Simulation summary

When WTiSi2C4 (P3m1, #156) (ordering with P3m1 symmetry, 10% of pairs unlike) is calculated with HSE06 (remark: doubtful: it includes the strain energy of another functional's geometry), the E_f is 0.0 eV/atom.